First-principles data

GGA-PBEsol gives YAlN₂ (R3̄m) an electron effective mass of 0.31 electron masses.

GGA-PBEsol predicts that Al₅B₂P₇ (Imm2) (+3% (001) biaxial strain, out-of-plane dimension fixed) has an electron effective mass of 0.35 electron masses.

GGA-PBEsol predicts that chalcopyrite MgSiAs2 (I-42d) has an electron effective mass of 0.34 electron masses.

PBE+D3 gives ordered AlP₀.₅As₀.₅ (P3m1) ((112̄0) plane strained biaxially by -3%) an electron effective mass of 0.34 electron masses.

GGA-PBE predicts that a sheet of ordered ZrSe₁.₅S₀.₅ (+1.5% in-plane biaxial strain) has an electron effective mass of 0.41 electron masses.

GGA-PBEsol predicts that TaNO (C2/m) (-1% strain applied along the [010] axis) (remark: doubtful) has an electron effective mass of 0.78 electron masses.

optB88-vdW predicts that cubic Pb2ScTaO6 (Fm-3m) has an electron effective mass of 0.28 electron masses.

GGA-PBEsol gives BaSnF₆ (R3̄) an electron effective mass of 0.62 electron masses.

PBE+D4 gives ordered Al₀.₅Ga₀.₅P (P3m1) (remark: doubtful: the k-points may have missed a band edge, or a crossing of bands) an electron effective mass of 0.16 electron masses.

vdW-DF-C09 gives SnGe₂SiO₈ (Imm2) an electron effective mass of 0.25 electron masses.

PW91 predicts that ordered Hg₀.₂₅Zn₀.₇₅S (P3m1) has an electron effective mass of 0.12 electron masses.

GGA-PBE predicts that CSi2O6 (C222) has an electron effective mass of 1.27 electron masses.

r2SCAN+D4 gives CuGaSiO₄ (Cc) ((001) plane strained biaxially by -0.5%) an electron effective mass of 1.04 electron masses.

GLLB-SC gives a sheet of Bi₂ScSbSe₂Te₄ (+3% in-plane biaxial strain) an electron effective mass of 0.20 electron masses.

GFN1-xTB (tight binding) predicts that ordered WSe₀.₂₅S₁.₇₅ (Cm) ((100) plane strained biaxially by -2.4%) (remark: doubtful) has an electron effective mass of 0.61 electron masses.

GGA-PBEsol predicts that a sheet of GeBi2Te4 (-1% uniaxial strain along a shortest lattice vector) has an electron effective mass of 0.10 electron masses.